Computed values

PET-MAD-S 1.6 (machine-learned potential) predicts that rocksalt silver(I) chloride (starting from the P21/m structure) has an energy relative to the rocksalt structure of -0.88 meV/atom. DFT (PBEsol) predicts that Mn<sub>2</sub>O<sub>6</sub>SnTi in R3, rhombohedral has an electron effective mass of 0.43 m_e. revPBE predicts that CGeSi<sub>2</sub> in R3m, rhombohedral (uniaxial strain ε = +1.5% along [11-20]) has a density of states within about 0.2 eV of the Fermi level of 0.197 states/eV per atom. EAM (force field) predicts that CoPt in P6<sub>3</sub>/mmc, hexagonal has a bulk modulus of 233 GPa. optB86b-vdW gives WMo3S6Se2 in Pm a hole mass (harmonic mean over directions) of 0.744 m_e. B3LYP gives CdS (cadmium sulphide) in P6<sub>3</sub>mc, hexagonal (using the CdSe cell parameters) a calculated smallest direct gap of 1.941 eV. Measurements on unstrained CdS (wurtzite, P63mc) find a band gap of 2.42 eV (at Γ). revPBE predicts that CaCdSn in P-62m (remark: doubtful: it includes the strain energy of another functional's geometry) has a formation energy of -0.42 eV/atom. optB88-vdW predicts that Rb (rubidium) in Im-3m, cubic has a density of states within about 0.2 eV of the Fermi level of 0.886 states/eV per atom and a mean Fermi velocity of 7.294 10⁵ m/s. PET-OMAD-S (machine-learned potential) predicts that Cd<sub>2</sub>MgTe<sub>4</sub>Zn in Cm, monoclinic ((001) plane strained biaxially by -2%) has a volume of 31.8 Å³/atom. DFT (PBE) predicts that a sheet of Bi2Sb4Se6Te3 (+2.4% biaxial strain in its plane) has a hole mass (harmonic mean over directions) of 0.984 m_e, an energy relative to the unstrained cell of 8.461 meV/atom and a mean in-plane stress, positive in tension of 1.755 N/m. rev-vdW-DF2 predicts that TeCl2 in P42/mnm has a volume of 37.9 Å³/atom. DFT (PBEsol) predicts that AsBC<sub>2</sub> in Pmm2, orthorhombic (remark: without LO-TO splitting) has a highest zone-center phonon of 964 cm-1.